DFT results

With PET-OMAD-S (machine-learned potential), we obtain for Al4BP5 (R3m, #160) (same cell size and shape as Al4BAs5) (remark: without LO-TO splitting) a highest Γ-point phonon frequency of 636 cm^-1.